{"formula": "Cu4Au4Al3", "sg": "I4/mmm", "xc": "DFT (r2SCAN)", "Fermi-level density of states g(EF) in the presence of SOC [per eV per atom]": 0.25}